We ran r²SCAN on an interstitial H atom close to the interface of a-Al<sub>2</sub>O<sub>3</sub> with bixbyite-type In<sub>2</sub>O<sub>3</sub>(001) (2.6 Å into the bixbyite In2O3 from interface 2, bonded to 1 O at charge +1, bonded to 1 In at charge -1) (remark: one site in one model; shallow levels aren't counted) and found that its charge state q of lowest formation energy for E<sub>F</sub> from VBM to CBM of bixbyite In<sub>2</sub>O<sub>3</sub> is 1 e.